Computed values

With DFT-HSE06, we obtain for a W(i) center in B-tantalum pentoxide in No. 15 (remark: a lower state may be missing; spin-orbit coupling matters here, and is left out; less sure for a partly filled d or f shell; a charge may not be stable; the host's gap is unsure; this method missed its lab check) a transition level above valence band (+2/+1) of 3.62 eV, a transition level below conduction band (+2/+1) of 1.14 eV, a transition level above valence band (+1/0) of 3.82 eV and a transition level below conduction band (+1/0) of 0.94 eV.
With r²SCAN-D4//PBE0-D3(BJ), we obtain for the gas-phase reaction AlH2Cl → AlHCl + H (remark: not checked against measurements) a reaction enthalpy at 298 K of 333.8 kJ/mol.
With PBEsol ΔSCF on r²SCAN+rVV10 geometries, we obtain for an N atom (bonded to 2 C and Hf, and to Ti of the surface; one of 2 alike) of intact adsorbed Hf(NMe2)4 on bare C54-TiSi2(001) (coverage 0.64 per nm²) (remark: its lab check passed, but had no case like this; the thin slab distorts; the surface is metastable, as it has a lower form) a core-level N 1s binding energy (from the Fermi level, calibrated to one measured line) of 398.47 eV.
Calculations on interstitial H in amorphous Ga-Zn oxide (Ga:Zn = 1:5) (charge +1, as a hydroxyl whose O is bonded to Zn at 1.99 Å, Zn at 2.04 Å, Zn at 2.06 Å, with the next O 1.53 Å from H) with DFT-r2SCAN (remark: a learned potential made the glass; this method's wavenumbers just missed their lab check) yield a harmonic O-H stretch wavenumber of 2590 cm-1, a O-H bond length of 1.023 Å and a Bader charge of H of 0.62 e.
Calculations on the etch step *Ga + *AsH2 + HCl(g) → *Ga-Cl + AsH3(g) (HCl turning AsH2 into AsH3; once the site has reacted with 1 HCl) on GaAs(110), with one OH on each top Ga and one H on each top As (1.35 nm² supercell) with RPBE//r²SCAN+rVV10 (remark: not checked against measurements; a surface atom is also pulled from its site; the surface is metastable, as it has a lower form) yield a reaction energy (from the separated reactants to the separated products) of -0.50 eV and a reaction energy (from the separated reactants to the adsorbed products, before desorption) of 0.27 eV.
With PBE0-D3(BJ)//ωB97X-D3(BJ), we obtain for the gas-phase dissociative electron attachment e⁻ + Mo(cod)(CO)2 → Mo(cod)(CO)⁻ + CO (cod: 1,5-cyclooctadiene) (remark: not checked against measurements) a thermochemical threshold energy at 0 K of 1.16 eV.
With RPBE, we obtain for an Al(i) center in Mo3Al in No. 223 (remark: the same calculation in r2SCAN missed its lab check on diffusion in compounds) a migration barrier of 0.22 eV and an activation energy of diffusion, formation plus migration (stoichiometric crystal at 300 °C) of 6.82 eV.
With LAK ΔSCF on r²SCAN geometries, we obtain for an In atom (with a share of the trapped electrons; neighbours O at 2.09, 2.21, 2.28 and 2.36 Å; nearest metal Zn at 2.52 Å; 2.92 Å from the defect) at interstitial H (charge -1; as a hydroxyl; nearest metals Zn at 2.6 Å, Ga at 2.7 Å, In at 2.7 Å, Zn at 2.8 Å and Ga at 2.8 Å) in InGaZnO4 in the amorphous state (remark: not checked against measurements; a learned potential made the glass; metals trap two of the electrons, and in HSE06 such forms are almost never as stable as charge +1; without the cell's charged background, about 0.2 eV higher per unit of positive charge) a core-level In 3d binding-energy shift (relative to its element's mean in the defect-free film) of -0.27 eV.
With r²SCAN+rVV10, we obtain for polar orthorhombic (Pca21) HfO2 with Sc on 6.25% of the cation sites and compensating vacancies on 1.56% of the O sites ((001) film at -1% biaxial strain, one quasi-random Hf30Sc2O63 cell, single domain, axis 1 the long one and 3 along the polarization as counted from fluorite) (remark: not checked against measurements) a piezoelectric constant e33 of -0.97 C/m², a piezoelectric constant e31 of -0.99 C/m², a piezoelectric constant e32 of -1.33 C/m², a piezoelectric constant e15 of -0.10 C/m² and a piezoelectric constant e24 of 0.68 C/m².
With HSE06 (partly with r²SCAN force constants) + T-matrix and Boltzmann transport, we obtain for a P(Al) center in α-alumina in No. 167 (charge state 0, defect concentration 1×10²⁰ cm⁻³, orientational average) (remark: the same calculation in r2SCAN missed its lab check) a reduction of the lattice thermal conductivity at 300 K of 19 % and an added thermal resistivity at 300 K of 6.3 m K/kW.
Calculations on a Cl atom (bonded to In; accepting an H bond from O) of intact adsorbed InCl3 on SiO2 (amorphous, 4.1 surface OH per nm²) (0.69 nm⁻² coverage) with r²SCAN ΔSCF on r²SCAN+rVV10 geometries (remark: its lab check passed, but had no case like this; one small patch, and a learned potential made the glass; the surface is metastable, as it has a lower form) yield a core-level Cl 2p3/2 binding energy (from the vacuum level of the adsorbate-free surface, calibrated to one measured line) of 204.97 eV.
With DFT-r2SCAN, we obtain for a Cu(i) center in cubic diamond (carbon) a Bader charge of the Cu atom (defect charge +1) of 0.83 e, a Bader charge of the Cu atom (defect charge 0) of 0.79 e and a Bader charge of the Cu atom (defect charge -2) of 0.64 e.
Calculations on the gas-phase dissociative ionization e⁻ + HfCl2(OMe)2 → HfCl2(OMe)⁺ + OCH3 + 2 e⁻ with r²SCAN-D4//ωB97X-D3(BJ) (remark: not checked against measurements) yield a thermochemical threshold energy at 0 K of 12.18 eV.
With DD-PBE0 on HSE06 geometries, we obtain for a W(i) center in monoclinic hafnium oxide (charge -1, spin 1/2, about C1 symmetry, nucleus: W with 5 O at 2.11 to 2.28 Å and 2 Hf at 2.55 to 2.58 Å, part of the defect and with the most spin) a net spin on the atom (in its Voronoi cell) of 0.708 electrons.
Calculations on the splitting of the Si–Si bond of the SiGe model cluster SiH2(OH)-Si(SiH3)2GeH3 with water as both reactant and solvent (neat H₂O, direct path not via an adduct, 3 added explicit H₂O) with PBE0-D3(BJ)/SMD//B3LYP-D4 (remark: this method missed its lab check) yield a Gibbs energy of the reactant complex relative to the separated reactants (25 °C) of 10.5 kJ/mol, a Gibbs energy of the first transition state relative to the separated reactants (Si-O forms, Si-Si breaks and H transfer, 25 °C) of 72.0 kJ/mol, a Gibbs energy of the intermediate relative to the separated reactants (with the bond broken and a new group on the center, 25 °C) of 48.9 kJ/mol, a Gibbs energy of the second transition state relative to the separated reactants (H transfer, 25 °C) of 50.1 kJ/mol and a Gibbs energy of the product complex relative to the separated reactants (25 °C) of -55.4 kJ/mol.
With DFT-r2SCAN, we obtain for the O(i)-N(i) associate in 4H-silicon carbide in No. 186 (4H polytype, charge -1, Cs symmetry, local vibrational mode: the highest of 5, mainly a stretch of C-N) an isotope shift of the harmonic wavenumber (¹⁵N in place of ¹⁴N at the defect's N) of -26.3 cm-1 and an isotope shift of the harmonic wavenumber (¹³C in place of ¹²C at a C 1.42 Å from the defect's N) of -15.1 cm-1.
Calculations on N on an outer site of S in free-standing monolayer TiS3 with rev-vdW-DF2 (remark: a carrier spreads over the cell; not checked against measurements) yield a formation energy when neutral (from N2 gas and α-S) of 1.59 eV.
Calculations on a Ta(Hf) center in HfZrO4 (HZO) in No. 65 with DD-RSH-CAM (remark: spin-orbit coupling matters here, and is left out; less sure for a partly filled d or f shell; this method missed its lab check) yield a transition level above valence band (+1/0) of 5.20 eV and a transition level below conduction band (+1/0) of 1.25 eV.
With DFT-r2SCAN, we obtain for O vacancy with added N near the amorphous SiO2/amorphous InGaZnO4 interface (model 2) (within non-crystalline SiO2, 1.8 Å from interface no. 2) (remark: one site in one model; the same calculation in HSE06 missed its lab check) a transition level above valence band of amorphous InGaZnO4 (+2/+1) of 0.29 eV, a transition level above valence band of amorphous InGaZnO4 (+1/0) of 0.61 eV and a transition level above valence band of amorphous InGaZnO4 (0/-1) of 1.36 eV.
With ωB97M-V//ωB97X-D3(BJ), we obtain for the gas-phase dissociative ionization e⁻ + TeEtF → TeF⁺ + C2H5 + 2 e⁻ (remark: not checked against measurements) a thermochemical threshold energy at 0 K of 11.40 eV.
Calculations on the reaction O(g) → O(surface) on Si0.5Ge0.5(100)-(2×1) precovered with 1 ML H (one per dimer atom), after adsorptive uptake of 19.6 O/nm² (1.23 nm² supercell) with HSE06//r²SCAN+rVV10 (remark: r2SCAN+rVV10 missed its lab check on metals; a rebuilt layer, which a real surface needn't reach; one random arrangement of the alloy) yield a mean reaction energy (from zero up to this coverage) of -6.29 eV.
Calculations on an In atom (bonded to 5 O; 2.78 Å from the defect) at an O vacancy holding one H (charge -1; as H on metal; the missing O was bonded to 1 In, 1 Ga and 1 Zn; nearest metals Zn at 1.8 Å, In at 1.8 Å, In at 2.8 Å, In at 2.9 Å and Ga at 3.1 Å) in amorphous oxide with a metal composition of In:Ga:Zn = 4:2:3 with DFT-r2SCAN (remark: such values missed their lab check, which had only other elements; a learned potential made the glass; metals trap two of the electrons, and in HSE06 such forms are almost never as stable as charge +1) yield a quadrupole coupling C_Q of ¹¹⁵In of 352 MHz and a field-gradient asymmetry η of 0.27.
Calculations on the gas-phase dissociative ionization e⁻ + Mo(CO)2(CNMe) → Mo(CO)(CNMe) + CO⁺ + 2 e⁻ (CNMe: methyl isocyanide) with PBE0-D3(BJ)//ωB97X-D3(BJ) (remark: not checked against measurements; a ground state's spin is unsure) yield a thermochemical threshold energy at 0 K of 16.63 eV.
With DFT (LDA), we obtain for NaNbO3 perovskite (stress-free R3c reference state, axes apc ≤ bpc ≤ cpc, monodomain at 0 K, fixed-strain boundary conditions) (remark: the same calculation in r2SCAN+rVV10 missed its lab check; functionals give different space groups; the cell is polar, so this may be a frozen ferroelectric's response) a lowest principal static permittivity of 40.1, a middle principal static permittivity of 57.3 and a highest principal static permittivity of 58.0.